Simulation summary

unsupported (001) slab of rutile TiO$_{2}$ (space group P42/mnm) containing 10 cation layers, 2×2 cell, with 2 × (O replaced by 2 F) on each face per 84 Å² cell; one-shot HSE06 on r2SCAN+rVV10 orbitals and geometries (remark: not checked against measurements; the k-mesh can miss a band edge); ionisation energy (mean of both faces) 8.51 eV
Tc + Hf system (two neutral atoms in free space), lowest electronic state found, relative to the separate atoms; scalar-relativistic MP2 (remark: not checked against measurements); interaction energy (0.4 Å apart) 7075.3 eV; interaction energy (0.45 Å apart) 4946.4 eV; interaction energy (0.5 Å apart) 3467.4 eV; interaction energy (0.6 Å apart) 1815.1 eV; interaction energy (0.7 Å apart) 1024.4 eV; interaction energy (0.8 Å apart) 594.2 eV
bare TiN(100), MoCl5 adsorbed on a full inhibitor layer of butanethiol (bound by BuSH → C4H9S* + ½ H2; 5.6 per nm²), 1.78 nm² cell; r2SCAN+rVV10 (remark: the adsorbed precursor is ionized, so this holds only at about one per cell; the reference layer relaxed to a lower form); shortest distance from the molecule's Cl to an inhibitor's H 2.67 Å; height of the precursor's Mo above the undisturbed layer's top heavy atom 2.8 Å; net Bader charge of the adsorbed molecule -0.54 e
wz-AlN with a cation-site B concentration of 8.33%, (0001) film at +2% biaxial strain, one quasi-random Al44B4N48 cell; GGA-PBEsol (remark: the same calculation in r2SCAN+rVV10 missed its lab check); electromechanical coupling kt² 12.1 %
diffusion of a vacancy on the Al sublattice along the Σ3 [1$\bar{1}$0] symmetric tilt GB with a (111) boundary plane in CsCl-type RhAl; RPBE (remark: not checked against measurements); segregation energy from the same defect in bulk RhAl (negative if bound) -0.69 eV
MoO(ads) on Mo(321); optB88-vdW//rev-vdW-DF2 (remark: the same calculation in rev-vdW-DF2 missed its lab check); formation energy (against Mo(s), H2O(g) and H2(g)) -1.58 eV
intermetallic PtAl$_{2}$ [Fm$\bar{3}$m], platinum self-interstitial (Pt$_{\mathrm{i}}$), in an open site, not as a dumbbell, lowest such form found; PBEsol + dilute-defect thermodynamics (remark: not checked against measurements); effective (Arrhenius) formation energy at 300 °C (stoichiometric crystal) 0.36 eV; effective (Arrhenius) formation energy at 300 °C (0.2 at.% excess Al) 1.08 eV; effective (Arrhenius) formation energy at 300 °C (0.2 at.% excess Pt) 0.00 eV
thermal ALD of Ir on Ir(111) from Ir(C2H4)2Cp, then NH3, then H2, doses: 10 Pa for 2 s then 100 Pa for 10 s then 100 Pa for 10 s, with 5 s purges; a mean-field microkinetic model on optB88-vdW//rev-vdW-DF2 (worse than guessing on published processes) (remark: this model missed its lab check; the model has no sink for the precursor's carbon, so any that stays limits growth; no growth of Ir; that may be false, as this functional puts deposition too far uphill); net Ir growth per cycle (100 °C) 0.00 atoms/nm²
Ru(0001) (clean surface), methoxo(methyl)bis(methylcyclopentadienyl)hafnium adsorbed on a full inhibitor layer of butanal (bound by butanal → C4H7O* + ½ H2; 3.8 per nm²), less one molecule per cell,, 1.57 nm² cell; transition-state theory on rev-vdW-DF2//r2SCAN+rVV10 (remark: not checked against measurements; with estimated vibrations); Arrhenius activation energy of molecular desorption (250 °C) 0.80 eV; log10 of the rate constant of molecular desorption in s⁻¹ (150 °C) 9.1; log10 of the rate constant of molecular desorption in s⁻¹ (250 °C) 11.0; log10 of the rate constant of molecular desorption in s⁻¹ (350 °C) 12.2
gaseous bis(cyclopentadienyl)iron (FeCp2), Fe atom (bonded to 10 C), isolated molecule; RPBE ΔSCF on r2SCAN+rVV10 geometries (remark: less sure for a transition metal in a compound); core-level Fe 2p3/2 binding-energy shift (relative to Fe bonded to 5 C in gaseous Fe(CO)5) -2.78 eV
a-SiO$_{2}$, one HF molecule, at one cell's lowest site, centred 2.58 Å from the nearest atom of the undisturbed glass, closest contact H to O 1.67 Å, at rest; r2SCAN+rVV10 (remark: a learned potential made the glass); harmonic wavenumber of the guest with the glass held still (highest mode) 3600 cm-1; harmonic wavenumber of the guest with the glass held still (2nd highest mode) 740 cm-1; harmonic wavenumber of the guest with the glass held still (3rd highest mode) 620 cm-1; harmonic wavenumber of the guest with the glass held still (4th highest mode) 190 cm-1; harmonic wavenumber of the guest with the glass held still (5th highest mode) 80 cm-1; harmonic wavenumber of the guest with the glass held still (6th highest mode) 40 cm-1
a free-standing (001) film of 6 cation layers cut from polar orthorhombic (Pca21) Hf0.5Zr0.5O2, polar axis c, Hf and Zr in alternate planes, with 1 × (3 O replaced by 2 N) on each face per 26 Å² cell, faces named by its polarization as cut; r2SCAN+rVV10 (remark: not checked against measurements; the film left that phase as it relaxed, and what it became depends on the search); spacing between cation layers 1 and 2 (counted from the polarization's positive face) 2.272 Å; spacing between cation layers 2 and 3 (counted from the polarization's positive face) 2.812 Å; spacing between cation layers 3 and 4 (counted from the polarization's positive face) 2.319 Å; spacing between cation layers 4 and 5 (counted from the polarization's positive face) 2.809 Å; spacing between cation layers 5 and 6 (counted from the polarization's positive face) 2.244 Å
3C-SiC [F-43m], interstitial N, in its lowest form at each charge; HSE (remark: the spin is unsure; not checked against measurements); transition level above valence band (+1/0) 1.12 eV; pressure coefficient of the transition level's height above the valence band (+1/0) 6 meV/GPa; pressure coefficient of the transition level's depth below the conduction band (+1/0) -9 meV/GPa
adsorbate-free Cu(111) surface, ordered monolayer of the phosphonic acid C12H24F3O3P (R-PO(OH)2 → RPO3H* + ½ H2, R = 12,12,12-trifluorododecyl); optB88-vdW on rev-vdW-DF2 geometries (remark: not checked against measurements; a small difference, which magnifies errors); reaction energy per added molecule (on going from 3.04 to 3.64 per nm², negative if favourable) -3.2 eV; reaction energy per added molecule (on going from 3.64 to 4.55 per nm², negative if favourable) -3.1 eV
Al(CH$_{3}$)* + H* → Al* + CH$_{4}$* on Al/Co-terminated CoAl(110); optB88-vdW//rev-vdW-DF2 (remark: the same calculation in rev-vdW-DF2 missed its lab check; a lower path, on which other bonds change too, may exist); activation barrier from the separately adsorbed reactants 2.09 eV
a-InGaZnO$_{4}$ at a low density of 4.75 g/cm³, In atom (bonded to 5 O at 2.10 to 2.15 Å), defect-free, quenched sample 7; r2SCAN with semicore states (remark: such values missed their lab check, which had only other elements; a learned potential made the glass); quadrupole coupling C_Q of ¹¹⁵In 308 MHz
an adlayer of AlF on W(110), 1.14 nm² cell; optB88-vdW//rev-vdW-DF2 (remark: not checked against measurements); mean adsorption energy per adsorbate (negative if bound) (0.9 per nm²) -2.57 eV; mean adsorption energy per adsorbate (negative if bound) (7.0 per nm²) -2.96 eV; mean adsorption energy per adsorbate (negative if bound) (8.8 per nm²) -2.91 eV; mean adsorption energy per adsorbate (negative if bound) (10.5 per nm²) -2.91 eV; mean adsorption energy per adsorbate (negative if bound) (11.4 per nm²) -2.86 eV; mean adsorption energy per adsorbate (negative if bound) (12.3 per nm²) -2.82 eV
gaseous MoF2(NH2)⁻, triplet, anion of: amidodifluoromolybdenum; ωB97X-D3(BJ) (remark: a ground state's spin is unsure); Mo-F distance (center to ligand) 1.920 Å; Mo-N distance 1.948 Å; F-Mo-F angle 120 degrees; F-Mo-N angle 120 degrees
gas-phase oxidative addition Ru(chd)(CO)2 + HCl → RuH(chd)Cl(CO)2, chd: 1,3-cyclohexadiene; PW6B95-D3(BJ)//ωB97X-D3(BJ) (remark: the same calculation in ωB97M-V missed its lab check on activation energies; part of the path wasn't followed, so the barrier may be higher; a lower saddle may exist); transition-state enthalpy at 298 K (relative to the separated reactants, singlet path, step 1 of 2) -24.5 kJ/mol
Y/Nb co-substituted Pca2₁ ZrO$_{2}$ (Y on 6.25% of cation sites, Nb on 6.25% of cation sites), (001) film at 0% biaxial strain, one quasi-random Zr28Y2Nb2O64 cell, uniform polarization reversal with the polar and spacer layers swapping roles; r²SCAN (remark: the same calculation in r2SCAN+rVV10 missed its lab check; real films switch at far lower fields); intrinsic coercive field from the path's steepest slope (forward) 7.6 MV/cm; intrinsic coercive field from the path's steepest slope (backward) 8.4 MV/cm
complex formed between MoO$_{2}$Br$_{2}$ and Si(OCH$_{3}$)(OSiH$_{3}$)$_{3}$ in the gas phase before they react to yield MoO$_{2}$(CH$_{3}$O)Br and SiBr(OSiH$_{3}$)$_{3}$, singlet; second reactant: a molecular model of a methoxy group; surface modeled: silica; ωB97M-V//ωB97X-D3(BJ) (remark: not checked against measurements); enthalpy at 298 K relative to the separated reactants -55.5 kJ/mol
the gas-phase reaction BMe2(NHEt) → BMe2(NH2) + C2H4; r2SCAN-D4//PBE0-D3(BJ) (remark: not checked against measurements); activation enthalpy at 298 K (one step) 340.8 kJ/mol
gas-phase reaction Al(N(CH3)2)2Cl → AlH(N(CH3)2)Cl + CH3NCH2; transition-state theory on PBE0-D3(BJ) with Lindemann falloff (remark: the same calculation in ωB97M-V missed its lab check on main-group rates; the saddle lies below the separated products); log10 of the rate constant in s⁻¹ (300 °C, in 100 Pa of N2) -2.1
ZrB$_{2}$ (zirconium boride) [P6/mmm], AlB2-type structure, in shear on (11-20) along [0001], other stresses relaxed; GGA-PBEsol (remark: not checked against measurements; in r2SCAN an instability sets in before the peak); engineering shear strain at the peak stress 29.7 %